Q: What does PBEsol give for FrAgCu₂S₂ (space group C2/c, #15) (ordered variant in C2/c)?
A: The heat of formation is -0.46 eV/atom.

Task: estimate the vdW-DF2 result for CrMn₂Ir₃ (space group Amm2, #38) (same cell size and shape as CrIr₃Ru₂) (remark: doubtful).
Answer: net magnetization 0.15 μB/atom

Task: estimate the r2SCAN result for Ti₄GeN₂ (space group Cmcm, #63) (uniaxial [100] strain of -1.5%).
Answer: cell length a 3.141 Å, b-axis length 10.26 Å, c 10.67 Å, density ρ 5.640 g/cc, mean nearest-neighbor separation 2.155 Å and min. Ti–1NN distance 2.074 Å

Q: What does HSE06 give for WFeRu₆ (space group P4/mmm, #123) (shear strain of +3.38% between the [001] and [110] directions) (remark: not the ground state)?
A: The DOS within ~0.4 eV of E_F is 0.829 states/eV per atom and the maximum atom-resolved spin moment is 3.421 μ_B.

Task: estimate the LDA result for AgInGa₅ (space group P4/mmm, #123) ((110) in-plane biaxial strain of +1.2%).
Answer: DOS within ~0.2 eV of E_F 0.368 states/eV per atom

Q: What does DD-RSH-CAM give for AgAl₂S₃I (space group Cm, #8)?
A: The computed band-gap energy is 3.60 eV.

Q: What does PBEsol give for RhCo₃Ni₂ (space group Amm2, #38) ((001) in-plane biaxial strain of -1.2%)?
A: The cell length a is 3.989 Å, the b-axis length is 7.456 Å, the c is 4.390 Å, the density ρ is 10.10 g/cc, the mean nearest-neighbor separation is 2.452 Å and the min. Ni–1NN distance is 2.443 Å.

Task: estimate the r2SCAN+D3(BJ) result for Sb₂O₃ (space group P2₁/m, #11) (P = 2 GPa) (remark: doubtful).
Answer: electron effective mass m* 1.59 m₀

Q: What does WC give for PdCu₂Si (space group Amm2, #38) (remark: doubtful)?
A: The average Fermi velocity is 6.885 10⁵ m/s.

Task: estimate the PBEsol result for NaMg₄PAs₂ (space group P4/mmm, #123) (remark: doubtful: the cell is unstable against strain in DFT).
Answer: elastic constant C11 88.33 GPa, elastic constant C12 15.19 GPa, elastic constant C13 8.54 GPa, elastic constant C33 51.57 GPa and elastic constant C44 -14.19 GPa

Q: What does r2SCAN give for Ba₄Zr₃O₁₀ (space group I4/mmm, #139)?
A: The cell length a is 4.206 Å, the c is 30.26 Å, the density ρ is 6.100 g/cc, the mean nearest-neighbor separation is 2.264 Å, the min. Zr–1NN distance is 2.091 Å and the maximum first-shell Zr–neighbour separation r_max is 2.130 Å.

Q: What does WC give for HfCrRuAl (space group F-43m, #216) (ε_biax = +2.4% in the (111) plane, all other strains zero)?
A: The computed band-gap energy is 0.00 eV.

Task: estimate the PBEsol result for Gd₂Ag₂In (space group P4/mbm, #127).
Answer: v_t (polycrystal) 1.775 km/s and Debye temperature Θ_D from the average sound velocity 206.4 K

Q: What does r2SCAN give for Mg6SnO8 (space group Fm-3m) (+1.5% biaxial strain in the (001) plane) (remark: doubtful)?
A: The directionally averaged hole effective mass (harmonic mean) is 1.552 m₀.

Q: What does HSE06 give for ScBiO₃ (space group Cc, #9) (uniaxial [001] strain of +1.5%)?
A: The computed direct band gap is 4.002 eV.

Q: What does BEEF-vdW give for HfPt₈ (space group I4/mmm, #139)?
A: The DOS within ~0.2 eV of E_F is 0.982 states/eV per atom.

Task: estimate the PBEsol result for Cr₆AlSi (space group P4/mmm, #123) (remark: doubtful).
Answer: net magnetization 0.54 μB/atom

Task: estimate the PBEsol result for Hf₃FeRh₂ (space group P4/mmm, #123) ((001) in-plane biaxial strain of -1.2%).
Answer: DOS within ~0.2 eV of E_F 0.710 states/eV per atom, degree of spin polarisation around E_F 11.63 %, maximum atom-resolved spin moment 0.238 μ_B and direction-averaged in-plane stress σ_ip (positive for tension) -2.272 GPa

Q: What does PET-OMat-S (machine-learned potential) give for Mn₃Fe₃PtNi (space group P4mm, #99)?
A: The incompressibility is 65 GPa.

Task: estimate the SevenNet-0 (machine-learned potential) result for UCu₂P₂O₁₀ (space group C2/m, #12) ((010) in-plane biaxial strain of +1%).
Answer: energy difference ΔE with respect to the unstrained lattice 0.874 meV atom⁻¹ and direction-averaged in-plane stress σ_ip (positive for tension) 1.016 GPa

Q: What does rSCAN give for ZnBi₂O₆ (space group C2/m, #12)?
A: The DOS within ~0.2 eV of E_F is 0.116 states/eV per atom.

Q: What does PBEsol give for Sr₂IrInO₆ (space group C2/m, #12) ((001) in-plane biaxial strain of -0.75%)?
A: The mean atomic volume is 13.0 Å3/atom.

Q: What does LDA give for Lu4AuCu2Ga (space group R-3m)?
A: The DOS within ~0.2 eV of E_F is 0.626 states/eV per atom.

Task: estimate the rev-vdW-DF2 result for β-PbO (P = 2 GPa).
Answer: directionally averaged hole effective mass (harmonic mean) 1.809 m₀